formula	symmetry	system	method	remark	isotropic hyperfine constant a of yttrium-89 [MHz]	A_dip(⁸⁹Y) (A∥ = A_iso + 2A_dip) [MHz]
cubic Y2O3	Ia-3	Cu at the Y position (CuY), charge -1, spin 1/2, on the Y site with 6 O at a mean 2.28 Å, about C1 symmetry, nucleus: Y with 6 O at 2.24 to 2.33 Å, 3.57 Å from the atom with the most spin	DD-PBE0 on HSE06 geometries	hardly checked against measurements for such a metal; the isotropic part lacks core polarization	-0.98	-0.17